Simulation summary

At the r²SCAN+rVV10 level, the (111) surface of half-Heusler ScNiBi in F-43m (no spin) (remark: may be polar) shows a specific surface energy of 1.73 J/m2.